DFT results

According to TASK on r²SCAN geometries, 3C-SiC:Ga (F-43m, 0.926% of Si sites, [Ga] = 4.5×10²⁰ cm⁻³) (periodic neutral impurities, r2SCAN lattice of the undoped host, spin-orbit coupling neglected) (remark: the same calculation in HSE06 missed its lab check) has a calculated change in the band gap on doping (between the host-like band edges) of -0.038 eV. According to TASK on r²SCAN geometries, crystalline germanium (Fd-3m) doped to 1.4×10²¹ cm⁻³ with substitutional carbon (3.12 atomic percent) (neutral dopants arranged periodically, fixed undoped r2SCAN cell, without spin-orbit interaction, E_c evaluated at L) (remark: the same calculation in HSE06 missed its lab check; other states lie between the host-like edges; the band edge that is followed isn't the host's outermost in this method) has a calculated change in the band gap on doping (between the host-like band edges) of -0.151 eV. According to r2SCAN, InAs (F-43m) with 6.25% of the As atoms replaced by Se (1.1×10²¹ cm⁻³) (without spin-orbit coupling, r2SCAN+rVV10 cell size and shape kept as before doping, periodically spaced neutral dopants) (remark: the same calculation in HSE06 missed its lab check) has a calculated change in the band gap on doping (between the host-like band edges) of -0.014 eV. At the HSE06 on r²SCAN geometries level, 4H-SiC (P63mc) with Bi on 2.78% of the Si sites (1.3×10²¹ cm⁻³) (periodic array of neutral dopants, site beside 4 C (quasi-cubic), at the undoped r2SCAN lattice, site symmetry 3m, no spin-orbit coupling) (remark: not checked against measurements; another form is close in energy, and other methods may prefer it; its carriers are neither clearly free nor bound) shows a calculated change in the band gap on doping (between the host-like band edges) of -0.151 eV. At the TASK on r²SCAN geometries level, Mg-doped InAs (F-43m, 5.6×10²⁰ cm⁻³, 3.12% of In sites substituted) (without spin-orbit coupling, r2SCAN+rVV10 cell size and shape kept as before doping, periodically spaced neutral dopants) (remark: the same calculation in HSE06 missed its lab check) shows a calculated change in the band gap on doping (between the host-like band edges) of 0.087 eV. At the TASK on r²SCAN geometries level, rhombohedral (R3m) InGaZnO₄ in which 6.25% of the In is replaced by Hf ([Hf] = 7.7×10²⁰ cm⁻³) (crystal with Ga and Zn in separate layers, periodic array of neutral dopants, at the undoped r2SCAN lattice, site symmetry 3m, no spin-orbit coupling) (remark: the same calculation in HSE06 missed its lab check; another form is close in energy, and other methods may prefer it) shows a calculated change in the band gap on doping (between the host-like band edges) of -0.005 eV. According to HSE06 on r²SCAN geometries, 4H-SiC (P63mc) with Ge on 1.56% of the Si sites (7.6×10²⁰ cm⁻³) (periodic array of neutral dopants, site beside 4 C (hexagonal), at the undoped r2SCAN lattice, site symmetry 3m, no spin-orbit coupling) (remark: this method missed its lab check; another form is close in energy, and other methods may prefer it) has a calculated change in the band gap on doping (between the host-like band edges) of 0.006 eV. At the HSE06 on r²SCAN geometries level, InGaZnO₄ (R3m) containing 3.1×10²¹ cm⁻³ of Al_In defects (25% of In sites) (crystalline, Ga and Zn in distinct layers, ordered neutral dopants, lattice constants fixed at pristine r2SCAN values, SOC neglected) (remark: this method missed its lab check) shows a calculated change in the band gap on doping (between the host-like band edges) of 0.014 eV. According to HSE06 on r²SCAN geometries, SiGe (F-43m) with 6.25% of the Si atoms replaced by C (1.5×10²¹ cm⁻³) (neutral dopants arranged periodically in an ordered alloy, fixed undoped r2SCAN cell, without spin-orbit interaction) (remark: this method missed its lab check; other states lie between the host-like edges) has a calculated change in the band gap on doping (between the host-like band edges) of 0.021 eV. According to HSE06 on r²SCAN geometries, Ge (Fd-3m) with Si on 1.85% of the Ge sites (8.1×10²⁰ cm⁻³) (periodic array of neutral dopants, at the undoped r2SCAN lattice, no spin-orbit coupling, conduction band edge taken at L) (remark: this method missed its lab check; the band edge that is followed isn't the host's outermost in this method) has a calculated change in the band gap on doping (between the host-like band edges) of 0.016 eV. According to LAK on r²SCAN geometries, Te-doped GaAs (F-43m, 6.9×10²⁰ cm⁻³, 3.12% of As sites substituted) (periodic neutral impurities, r2SCAN lattice of the undoped host, spin-orbit coupling neglected) (remark: the same calculation in HSE06 missed its lab check) has a calculated change in the band gap on doping (between the host-like band edges) of 0.017 eV. At the HSE06 on r²SCAN geometries level, InP (F-43m) with Te on 6.25% of the P sites (1.2×10²¹ cm⁻³) (periodic array of neutral dopants, at the undoped r2SCAN+rVV10 lattice, no spin-orbit coupling) (remark: this method missed its lab check) shows a calculated change in the band gap on doping (between the host-like band edges) of -0.001 eV. According to HSE06 on r²SCAN+rVV10 geometries, 2H-MoTe2 (P63/mmc) with Ta on 12.5% of the Mo sites (1.6×10²¹ cm⁻³) (bulk layered crystal, periodic array of neutral dopants, at the undoped r2SCAN+rVV10 lattice, no spin-orbit coupling) (remark: this method missed its lab check) has a calculated change in the band gap on doping (between the host-like band edges) of -0.091 eV.